{"compound": "ZrAgAl intermetallic", "space_group": "I4mm", "method": "r²SCAN+SOC", "density of states N(E) averaged over approximately EF ± 0.2 eV [states/eV per atom]": 0.433, "Fermi velocity averaged over the Fermi surface [10⁵ m/s]": 4.887}
{"compound": "Pt5PdGe2Si", "space_group": "Cm", "method": "N12", "density of states N(E) averaged over approximately EF ± 0.4 eV [states/eV per atom]": 0.223}
{"compound": "TaVMoC2", "space_group": "R3m", "method": "r²SCAN+SOC", "cell volume per atom [Å3/atom]": 11.4}
{"compound": "magnesium lead tin sulfide (MgPbSnS3)", "space_group": "P3m1", "system": "(11-20) slab, 9.9 Å film", "method": "SCAN+rVV10", "remark": "doubtful: it includes the strain energy of another functional's geometry", "surface formation energy [J/m^2]": 0.49}
{"compound": "chromium vanadium telluride (Cr4VTe8)", "space_group": "P-3m1", "system": "As dopant on a Te site (4-fold site), 1 in 16", "method": "r2SCAN meta-GGA", "density of states N(E) averaged over approximately EF ± 0.4 eV [states/eV per atom]": 0.417, "spin polarization near the Fermi level [%]": 60.66, "cell spin magnetic moment [μB]": 25.68, "largest single-site spin moment (m_max) [μB]": 3.233}
{"compound": "PtAu3 intermetallic", "space_group": "I4/mmm", "method": "DFT-LDA", "remark": "doubtful: it includes the strain energy of another functional's geometry", "formation energy from the elements [eV atom⁻¹]": 0.06}
{"compound": "Zr2Hf4CO2", "space_group": "C2/m", "method": "HSE06 hybrid DFT", "density of states N(E) averaged over approximately EF ± 0.4 eV [states/eV per atom]": 0.505, "polycrystalline shear modulus in the Voigt-Reuss-Hill approximation [GPa]": 74.18, "modulus of elasticity (Hill average) [GPa]": 195.2, "ΔE_mix vs. P-31m Zr6CO2 and P-31m Hf6CO2 [meV per atom]": -3.141, "νH": 0.316, "polycrystalline longitudinal sound velocity [km s⁻¹]": 5.005}
{"compound": "ordered Mg0.125Zn0.875S0.625Se0.375", "space_group": "Cm", "method": "HSE06 hybrid DFT", "calculated widest gap in the density of states around EF [eV]": 2.944, "calculated energy of the lowest unoccupied state relative to the highest occupied state [eV]": 2.944}
{"compound": "ordered Sc0.25In0.125Al0.625N", "space_group": "Pm", "method": "r²SCAN+D3(BJ)-ATM", "calculated widest gap in the density of states around EF [eV]": 3.339, "calculated energy of the lowest unoccupied state relative to the highest occupied state [eV]": 3.339}
{"compound": "ordered In0.125Ga0.625Al0.25N", "space_group": "P-4m2", "system": "Si dopant on a N site (next to 1 Al and 3 Ga), 1 in 16", "method": "r2SCAN meta-GGA", "calculated energy of the lowest unoccupied state relative to the highest occupied state [eV]": 0.403}
{"compound": "Sc8CN3S3", "space_group": "R-3m", "system": "neutral N-site vacancy, 30-atom cell", "method": "DFT (PBEsol)", "density of states N(E) averaged over approximately EF ± 0.4 eV [states/eV per atom]": 0.413}
{"compound": "ordered AlAs0.5Sb0.5", "space_group": "Cm", "system": "Te dopant on a Sb site (site 2 of 3), 1 in 8", "method": "r²SCAN+rVV10", "remark": "doubtful", "density of states N(E) averaged over approximately EF ± 0.4 eV [states/eV per atom]": 0.243}